A neutral Au-on-Pd antisite (next to 3 Au, 4 Pd and 5 Pt) in Pt3Pd4Au in C2/m (32-atom cell, from the pure elements) was studied in SevenNet-0 (machine-learned potential), where its E$_{form}$ equals 0.07 eV.
Within DFT-PBEsol, a V$_\text{O}^{0}$ center (site 1 of 5) in monoclinic Cd$_5$B$_3$O$_9$F in #8 (36-site supercell, all Δμ = 0 relative to the elemental phases) is found to have an E$_{form}$ of 4.30 eV.
Within vdW-DF2, a V$_\text{Co}^{0}$ center (14-fold site) in tetragonal FeCo$_3$Al$_2$ in #123 (24-site supercell, all Δμ = 0 relative to the elemental phases) (remark: doubtful: it includes the strain energy of another functional's geometry) is found to have an E$_{form}$ of 0.77 eV.
A V$_\text{Pd}^{0}$ center (next to 3 Au and 9 Pd) in monoclinic ZrPd$_6$Au$_2$ in #12 (36-site supercell, all Δμ = 0 relative to the elemental phases) was studied in DFT-PBEsol, where its E$_{form}$ equals 1.55 eV.
A V$_\text{Co}^{0}$ center (14-fold site) in trigonal FeCoAl in #156 (36-site supercell, all Δμ = 0 relative to the elemental phases) was studied in SevenNet-0 (machine-learned potential), where its E$_{form}$ equals 1.34 eV.
A V$_\text{O}^{0}$ center (site 3 of 8) in monoclinic Sr$_3$CaSn$_4$O$_{12}$ in #6 (40-site supercell, all Δμ = 0 relative to the elemental phases) was studied in DFT-HSE06, where its E$_{form}$ equals 4.51 eV.
A V$_\text{Rb}^{0}$ center in rhombohedral RbMg$_4$Sb$_3$ in #166 (32-site supercell, all Δμ = 0 relative to the elemental phases) was studied in r²SCAN+D3(BJ)-ATM, where its E$_{form}$ equals 2.87 eV.
Within DFT (LDA), a neutral Mg-on-In antisite in MgInCl3 in Pm-3m (40-atom cell, from the pure elements) (remark: doubtful: it includes the strain energy of another functional's geometry) is found to have an E$_{form}$ of 0.69 eV.
Within DFT-PBEsol, a Ge$_\text{Si}^{0}$ center (next to 3 Ge and 1 Si) in monoclinic SnGe$_8$Si$_3$ in #8 (24-site supercell, all Δμ = 0 relative to the elemental phases) (remark: doubtful: it relaxed to a cell whose proportions differ from the given one's by over 8%) is found to have an E$_{form}$ of -0.02 eV.
A neutral Ga-on-As antisite in GaAlPAs in Pmm2 (32-atom cell, from the pure elements) was studied in DFT-PBEsol, where its E$_{form}$ equals 2.63 eV.
A Co$_\text{Hf}^{0}$ center in L21 HfCo$_2$Ga (32-site supercell, all Δμ = 0 relative to the elemental phases) was studied in DFT-PBEsol, where its E$_{form}$ equals 2.31 eV.
An Au$_\text{La}^{0}$ center in orthorhombic BaLaAuTe$_3$ in #63 (36-site supercell, all Δμ = 0 relative to the elemental phases) was studied in PET-OMAD-S (machine-learned potential), where its E$_{form}$ equals 4.79 eV.
A V$_\text{Te}^{0}$ center in trigonal ScTeI in #156 (27-site supercell, all Δμ = 0 relative to the elemental phases) was studied in rVV10, where its E$_{form}$ equals 3.30 eV.
An In$_\text{i}^{0}$ center in trigonal In$_4$P$_3$As in #156 (32-site supercell, all Δμ = 0 relative to the elemental phases) was studied in r²SCAN+D3(BJ) (remark: doubtful), where its E$_{form}$ equals 2.85 eV.
Within SCAN+rVV10, a V$_\text{S}^{0}$ center (site 3 of 4) in monoclinic Mg$_2$Zn$_3$S$_4$Se in #8 (30-site supercell, all Δμ = 0 relative to the elemental phases) (remark: doubtful: it includes the strain energy of another functional's geometry) is found to have an E$_{form}$ of 4.43 eV.
A V$_\text{Ca}^{0}$ center (site 1 of 4) in orthorhombic Ca$_6$RhPt in #38 (24-site supercell, all Δμ = 0 relative to the elemental phases) was studied in DFT-PBEsol, where its E$_{form}$ equals 2.05 eV.
A V$_\text{Pt}^{0}$ center in triclinic Pt$_2$Pd$_8$Sn in #2 (33-site supercell, all Δμ = 0 relative to the elemental phases) was studied in r²SCAN+SOC (remark: doubtful: it includes the strain energy of another functional's geometry), where its E$_{form}$ equals 1.43 eV.
A P$_\text{As}^{0}$ center (site 2 of 3) in monoclinic Ga$_4$Al$_2$P$_3$As$_3$ in #6 (24-site supercell, all Δμ = 0 relative to the elemental phases) was studied in SevenNet-0+D3(BJ) (machine-learned potential), where its E$_{form}$ equals -0.24 eV.
A neutral Zn-on-Sc antisite in Sc2RhZn in Fm-3m (32-atom cell, from the pure elements) was studied in r²SCAN+SOC, where its E$_{form}$ equals 1.04 eV.
A V$_\text{Sb}^{0}$ center (site 3 of 6) in monoclinic Ga$_2$Al$_2$AsSb$_3$ in #8 (48-site supercell, all Δμ = 0 relative to the elemental phases) was studied in DFT-HSE06 (remark: doubtful: it includes the strain energy of another functional's geometry), where its E$_{form}$ equals 3.64 eV.
Within DFT-r2SCAN, an O$_\text{i}^{0}$ center in tetragonal WMo$_{14}$Al in #123 (32-site supercell, all Δμ = 0 relative to the elemental phases) is found to have an E$_{form}$ of -1.86 eV.
A Ta$_\text{Pt}^{0}$ center in tetragonal Ta$_4$Pt in #87 (25-atom host supercell, Ta-rich regime) was studied in r²SCAN+rVV10+SOC, where its E$_{form}$ equals -0.26 eV.
Within DFT-HSE06, a V$_\text{Al}^{0}$ center (next to 8 Al, 1 Nb and 3 Ti) in monoclinic TiNbWAl$_9$ in #8 (36-site supercell, all Δμ = 0 relative to the elemental phases) (remark: doubtful: it includes the strain energy of another functional's geometry) is found to have an E$_{form}$ of 2.70 eV.
Within DFT-HSE06, a Xe$_\text{i}^{0}$ center in rhombohedral CaIn$_2$PbCl$_6$ in #146 (30-site supercell, all Δμ = 0 relative to the elemental phases) (remark: doubtful: it includes the strain energy of another functional's geometry) is found to have an E$_{form}$ of 0.94 eV.
An Al$_\text{Ga}^{0}$ center (site 2 of 3) in monoclinic In$_2$Ga$_3$Al$_3$N$_8$ in #8 (32-site supercell, all Δμ = 0 relative to the elemental phases) was studied in r²SCAN+D4, where its E$_{form}$ equals -1.88 eV.
A neutral Te vacancy (site 1 of 2) in In5Te6 in C2/m (33-atom cell, In-rich) was studied in DFT-PBEsol, where its E$_{form}$ equals 1.04 eV.
Within r²SCAN+SOC, a V$_\text{Se}^{0}$ center in rhombohedral Ti$_3$PtSe$_6$ in #148 (30-site supercell, all Δμ = 0 relative to the elemental phases) (remark: doubtful: it includes the strain energy of another functional's geometry) is found to have an E$_{form}$ of 2.52 eV.
Within mBEEF, a H$_\text{i}^{0}$ center in rhombohedral Ca$_2$SnBiO$_6$ in #146 (30-site supercell, all Δμ = 0 relative to the elemental phases) (remark: doubtful: it includes the strain energy of another functional's geometry) is found to have an E$_{form}$ of 1.73 eV.
Within DFT-r2SCAN, a V$_\text{Ge}^{0}$ center (next to 2 Ge, 2 Si, 7 Ti and 1 W) in monoclinic WTi$_7$Si$_5$Ge$_3$ in #6 (32-site supercell, all Δμ = 0 relative to the elemental phases) (remark: doubtful: it includes the strain energy of another functional's geometry) is found to have an E$_{form}$ of 1.66 eV.
A B$_\text{Al}^{0}$ center (site 2 of 3) in trigonal Al$_3$BN$_2$P$_2$ in #156 (32-site supercell, all Δμ = 0 relative to the elemental phases) was studied in DFT-PBEsol, where its E$_{form}$ equals 3.10 eV.
A neutral Y vacancy in YScIn2N4 in I4/mmm (32-atom cell, from the pure elements) was studied in r²SCAN+D3(BJ)-ATM, where its E$_{form}$ equals 9.77 eV.
Within vdW-DF-C09, a neutral Zn vacancy in Sr2Au6Zn3 in R-3c (44-atom cell, from the pure elements) (remark: doubtful: it includes the strain energy of another functional's geometry) is found to have an E$_{form}$ of 1.45 eV.